| Formula | Space group | observed | Theory | Density [g/cm³] | Energy above competing phases [meV/atom] |
|---|---|---|---|---|---|
| thorium oxide sulfide (ThOS) | P4/nmm | density = 8.78 g/cm³ (PbFCl type, X-ray density) | rev-vdW-DF2 | 8.75 | -112 |